## Cr2 Mo1 Pt9 (P4/mmm)
DFT (r2SCAN) results
nearest-neighbour Cr–Pt distance: 2.73 Å
nearest-neighbour Mo–Pt distance: 2.75 Å
closest Pt–Pt contact distance: 2.75 Å

## ZrNbGe (I4/mmm)
DFT (r2SCAN) results
bare plasma frequency ωpl: 4.49 eV
Fermi velocity vF (rms): 5.58 ×10⁵ m/s
product of electrical resistivity ρ and carrier mean free path λ: 14.5 ×10⁻¹⁶ Ω m²
lowest plasma frequency ωp: 3.55 eV
highest plasma frequency ωp in any direction: 4.89 eV
best-axis ρλ: 12.8 ×10⁻¹⁶ Ω m²

## Ba1 Mo1 N3 Na1 (C2/c)
DFT (r2SCAN) results
calculated minimum vertical gap between the valence and conduction bands: 1.48 eV

## Mo2Ru5GaB2 (P4/mbm)
DFT (r2SCAN) results
Re(ε) at 633 nm: 5.6
absorptive part ε2 of the complex permittivity for 633 nm light: 32

## Fe1 Ir2 Ni1 (P4/mmm)
DFT (r2SCAN) results
atomic volume: 13 Å³/atom

## Cr1 Ga1 Pt1 (Cm)
DFT (r2SCAN) results
density of states at the Fermi level: 0.32 per eV per atom

## FeCoAlB2 (Amm2)
DFT (r2SCAN) results
450 nm reflectance: 41 %
550 nm reflectance: 41 %
633 nm reflectance: 45 %
650 nm reflectance: 46 %

## Al2 Nb1 V1 (P4/mmm)
DFT (r2SCAN) results
bare intraband plasma frequency ħω_p: 3.98 eV
smallest principal Drude plasma energy ħω_p: 2.81 eV
lowest plasmon excitation energy: 16.75 eV
plasmonic quality factor −ε1/ε2 at 633 nm: 0.27
solar absorptance αs (opaque): 38 %
VLT (10 nm film): 25 %

## La3Zn2Sn2 (Immm)
DFT (r2SCAN) results
magnetization M: 0.0 μ_B/atom

## La6 Sb1 Se5 (C2/m)
r2SCAN+rVV10 results
bare plasma frequency ωpl: 4.01 eV
Fermi velocity vF (rms): 5.74 ×10⁵ m/s
product of electrical resistivity ρ and carrier mean free path λ: 18.3 ×10⁻¹⁶ Ω m²
lowest plasma frequency ωp: 3.81 eV
highest plasma frequency ωp in any direction: 4.12 eV
best-axis ρλ: 17.6 ×10⁻¹⁶ Ω m²

## Co1 Ga1 In2 La6 (R-3)
DFT (r2SCAN) results
calculated energy band gap: 0.0 eV

## Au1 La4 Ni2 (Cc)
DFT (r2SCAN) results
product of resistivity and electron mean free path along the least favourable axis: 36.0 ×10⁻¹⁶ Ω m²